MnFrCl3 (space group P6_3/mmc, no. 194) by r2SCAN+rVV10 (remark: not the ground state) → electron effective mass m* 1.56 m_e
Al3GaB2P6 (space group P3m1, no. 156) by DFT-r2SCAN → volume 17.5 Å^3/atom